melt-quenched amorphous SiO<sub>2</sub>-Al<sub>2</sub>O<sub>3</sub>-La<sub>2</sub>O<sub>3</sub> (molar ratio 87:7.3:5.6)
functional: r2SCAN+rVV10
remark: a learned potential made the glass; the cells have voids; this method failed its lab check; its conductivities tend to be low
AF thermal conductivity at 300 K: 0.816 W m⁻¹ K⁻¹
thermal diffusivity D at T = 300 K: 0.454 mm²/s

melt-quenched amorphous Al<sub>0.56</sub>Si<sub>0.44</sub>O<sub>0.69</sub>N<sub>0.69</sub>
functional: r2SCAN+rVV10
remark: a learned potential made the glass
minimum thermal conductivity κ<sub>min</sub> at 300 K from the Cahill model: 1.5 W m⁻¹ K⁻¹
high-temperature amorphous limit of thermal conductivity (Cahill–Pohl): 2.1 W m⁻¹ K⁻¹
longitudinal acoustic (LA) sound velocity v<sub>LA</sub>: 8.87 km/s
transverse speed of sound: 4.95 km/s

amorphous Ta69Zr31 oxide
functional: r2SCAN+rVV10
remark: a learned potential made the glass
minimum thermal conductivity κ<sub>min</sub> at 300 K from the Cahill model: 0.86 W m⁻¹ K⁻¹
high-temperature amorphous limit of thermal conductivity (Cahill–Pohl): 0.95 W m⁻¹ K⁻¹
longitudinal acoustic (LA) sound velocity v<sub>LA</sub>: 4.62 km/s
transverse speed of sound: 2.48 km/s

melt-quenched amorphous HfO<sub>2</sub>-Al<sub>2</sub>O<sub>3</sub>-Ta<sub>2</sub>O<sub>5</sub> (molar ratio 67.5:19.2:13.2)
functional: r2SCAN+rVV10
remark: a learned potential made the glass
minimum thermal conductivity κ<sub>min</sub> at 300 K from the Cahill model: 0.95 W m⁻¹ K⁻¹
high-temperature amorphous limit of thermal conductivity (Cahill–Pohl): 1.1 W m⁻¹ K⁻¹
longitudinal acoustic (LA) sound velocity v<sub>LA</sub>: 4.95 km/s
transverse speed of sound: 2.63 km/s